1. O2 adsorbed on Ge(110), with one H on each top Ge atom, coverage 0.74 per nm², intact: RPBE-D3//r2SCAN+rVV10 (remark: not checked against measurements; at best metastable, as a reacted form is lower in r2SCAN+rVV10) adsorption energy (negative if bound) -0.09 eV
2. adsorbed AlCl3 on RhAl(110) (mixed Al/Rh termination, CH2CHCH2 precoverage 3.0 nm⁻²), A = 1.01 nm²: optB88-vdW//rev-vdW-DF2 (remark: the same calculation in rev-vdW-DF2 missed its lab check on clean surfaces) adsorption energy (negative if bound) -2.35 eV